crystal & system & functional & remark & result \\
\hline
bare Cu(100) surface & ordered monolayer of the alkyne C12H5F17 (R-C≡CH → RCC* + ½ H2, R = 1H,1H,2H,2H-perfluorodecyl), molecular coverage 2.25 nm⁻², 1 per periodic cell & optB88-vdW on rev-vdW-DF2 geometries & this kind of calculation missed its lab check; such changes were mostly too negative; noisy by about 0.05 eV & ΔΦ -0.28 eV \\
bare GaN(10-10) & ordered monolayer of the thiol C2H6S (R-SH → RS* + H*, R = ethyl, H* on a surface anion), 2.43 molecules per nm², 2 per cell & BEEF-vdW on rev-vdW-DF2 geometries & this kind of calculation missed its lab check; such changes were mostly too negative & work function shift ΔΦ on coating (vacuum-level step, excluding band bending) -0.66 eV \\
bare Ta(110) surface & ordered monolayer of the alkyne C12H5F17 (R-C≡CH → RCC* + ½ H2, R = 1H,1H,2H,2H-perfluorodecyl), molecular coverage 3.72 nm⁻², 2 per periodic cell & optB88-vdW on rev-vdW-DF2 geometries & this kind of calculation missed its lab check; such changes were mostly too negative; noisy by about 0.05 eV & ΔΦ 0.87 eV \\
clean rutile GeO$_2$(110) & ordered monolayer of the carboxylic acid C9H18O2 (R-COOH → RCOO* + H*, R = octyl, H* on a surface anion), molecular coverage 3.74 nm⁻², 2 per periodic cell & BEEF-vdW on rev-vdW-DF2 geometries & this kind of calculation missed its lab check; sensitive to the slab's thickness; such changes were mostly too negative & work function shift ΔΦ on coating (vacuum-level step, excluding band bending) -2.44 eV \\
bare (1-102) surface of α-Al$_2$O$_3$ & ordered monolayer of the carboxylic acid C19H38O2 (R-COOH → RCOO* + H*, R = octadecyl, H* on a surface anion), molecular coverage 2.74 nm⁻², 2 per periodic cell & optB88-vdW on rev-vdW-DF2 geometries & this kind of calculation missed its lab check; such changes were mostly too negative & work function shift ΔΦ on coating (vacuum-level step, excluding band bending) -1.07 eV \\
bare (101)-oriented anatase TiO$_2$ substrate & ordered monolayer of the phosphonic acid C7H9O3P (R-PO(OH)2 → RPO3H* + H*, R = benzyl, H* on a surface anion), molecular coverage 3.45 nm⁻², 2 per periodic cell & rev-vdW-DF2 & this kind of calculation missed its lab check; such changes were mostly too negative & work function shift ΔΦ on coating (vacuum-level step, excluding band bending) -1.09 eV \\
clean (001) surface of monoclinic HfO$_2$ & ordered monolayer of the thiol C7H8S (R-SH → RS* + H*, R = benzyl, H* on a surface anion), molecular coverage 3.79 nm⁻², 2 per periodic cell & optB88-vdW on rev-vdW-DF2 geometries & this kind of calculation missed its lab check; such changes were mostly too negative; the surface may rebuild to a lower form & work function shift ΔΦ on coating (vacuum-level step, excluding band bending) -1.24 eV \\
bare CoSi2(111), ending in a Si-Co-Si trilayer & ordered monolayer of the amine C4H11N (R-NH2 → RNH2*, R = butyl), molecular coverage 3.28 nm⁻², 2 per periodic cell & rev-vdW-DF2 & this kind of calculation missed its lab check; such changes were mostly too negative; not every molecule is bonded to the surface & ΔΦ -2.14 eV \\
bare Ni(111) surface & ordered monolayer of the sulfonic acid C12H26O3S (R-SO3H → RSO3* + ½ H2, R = dodecyl), molecular coverage 3.21 nm⁻², 1 per periodic cell & BEEF-vdW on rev-vdW-DF2 geometries & this kind of calculation missed its lab check; such changes were mostly too negative & ΔΦ 0.23 eV \\
bare Ir(111) surface & ordered monolayer of the carboxylic acid C11H5F17O2 (R-COOH → RCOO* + ½ H2, R = 1H,1H,2H,2H-perfluorodecyl), molecular coverage 2.24 nm⁻², 1 per periodic cell & r2SCAN+rVV10 on rev-vdW-DF2 geometries & this kind of calculation missed its lab check; such changes were mostly too negative & ΔΦ -1.04 eV \\
bare Ru(0001) surface & ordered monolayer of C6H6O (R-OH → RO* + ½ H2, R = phenyl), molecular coverage 3.97 nm⁻², 2 per periodic cell & rev-vdW-DF2 & this kind of calculation missed its lab check; such changes were mostly too negative; a ring has leant over, and binds through its carbons & ΔΦ -1.01 eV \\
bare WC(0001), ending in W & ordered monolayer of the amine C10H6F17N (R-NH2 → RNH2*, R = 1H,1H,2H,2H-perfluorodecyl), molecular coverage 2.28 nm⁻², 1 per periodic cell & optB88-vdW on rev-vdW-DF2 geometries & this kind of calculation missed its lab check; such changes were mostly too negative; noisy by about 0.05 eV & ΔΦ -0.93 eV \\